V2FeGa in Ama2, (110) surface, 9.3 Å film; HSE; calculated band gap Eg 0.00 eV
hexagonal TaRuGe(11-20) surface in P-6m2, t_film = 10.6 Å; r2SCAN+rVV10; calculated band gap Eg 0.00 eV